Calculated properties

According to r²SCAN, TiNi7BeGa3 (P2/m) has an incompressibility of 186 GPa.
At the r2SCAN+rVV10 level, MgZn₄Te₅ (#156) shows a density of 5.27 g/cm³, a ΔE vs. competing phases of 17 meV per atom and a cohesive energy Ec of 2.72 eV per atom.